At the r2SCAN meta-GGA level, SnTa (F4̄3m) shows an atomic volume of 31.1 Å3/atom.
At the r²SCAN+D3(BJ) level, orthorhombic mercury oxide (ε = -2.4% along [010], all other strain components zero) (remark: doubtful: two programs disagree under rev-vdW-DF2) shows an E_strained − E_unstrained of 2.420 meV atom⁻¹.
According to MACE-MPA-0 (machine-learned potential), Rh₅Ti (Cmmm) has a Voigt–Reuss–Hill shear modulus of 122.2 GPa, a VRH-averaged elastic modulus E of 314.9 GPa, a Voigt-Reuss-Hill Poisson ratio ν_VRH of 0.288, a polycrystalline longitudinal sound velocity of 6.132 km s⁻¹, a transverse acoustic velocity v_T in polycrystalline form of 3.345 km s⁻¹ and a Debye characteristic temperature from elastic data of 458.2 K.
At the r²SCAN+rVV10 level, ZnFeBa₂N (P4/mmm) (remark: not the ground state; doubtful) shows an E_f of -0.19 eV per atom.
According to HSE06 hybrid DFT, SnLi₂GeS₄ (Cm) (-1% equibiaxial strain in (100)) has a cell parameter a of 8.330 Å, a cell length b of 9.079 Å, a length of lattice vector c of 5.889 Å, a density of 3.245 g cm⁻³, a mean distance to the closest neighbouring atom of 2.326 Å and a shortest Li–neighbor distance in the first coordination shell of 2.454 Å.
At the DFT (PBEsol) level, CdPbF₄ (P4/mmm) (under an applied pressure of 15 GPa) shows an atomic volume of 13.1 Å3/atom.
According to DFT-LDA, SrCsCO₃F (P6̄m2) (-2% equibiaxial strain in (112̄0)) (remark: doubtful) has a m_h* (harmonic average over directions) of 2.041 m0.
At the DFT (PBEsol) level, TiZrSr₂O₆ (P2₁/c) shows a theoretical minimum direct energy gap of 2.731 eV.
At the BEEF-vdW level, Hg2Mg4SeTe5 (P3m1) shows an atomic volume of 34.6 Å3/atom.
According to r2SCAN meta-GGA, Ga₂AgSc₂ (P4/mbm) has an elastic constant C33 of 123.1 GPa, an elastic constant C44 of 73.07 GPa, a Voigt-Reuss-Hill Poisson ratio ν_VRH of 0.242, a polycrystalline longitudinal sound velocity of 5.255 km s⁻¹, a transverse acoustic velocity v_T in polycrystalline form of 3.064 km s⁻¹ and a Debye characteristic temperature from elastic data of 380.2 K.
At the TM level, LuGaCl6 (C2) shows an absorption edge at α = 10 μm⁻¹ of 4.142 eV, a R(589 nm) of 10.23 %, an index of refraction n for 589 nm light of 1.941, an extinction coefficient k at 589 nm of 0.000, an index of refraction n for 193 nm light of 2.462 and an extinction coefficient k at 193 nm of 0.772.
According to r²SCAN0, C₁₄H₁₈Br₂At₂N₂ (P1̄) (under an applied pressure of 4.5 GPa) has a theoretical minimum direct energy gap of 3.884 eV.
According to HSE06 hybrid DFT, NbHfS₄ (P3̄m1) (using the HfNbSe₄ cell parameters) has a mean density of states in a window of roughly ±0.4 eV centred on E_F of 0.325 states/eV per atom.
According to DD-r²SCANH, C6H7FO3 (P1) (at 1 GPa) has a theoretical minimum direct energy gap of 9.374 eV.
According to TPSS, Al₂LuLaO₆ (P4/mmm) has a m_h* (harmonic average over directions) of 0.841 m0.
According to HSE06 hybrid DFT, NiMgC₂O₆ (R3̄) has a highest spin moment of any atom of 1.751 Bohr magnetons.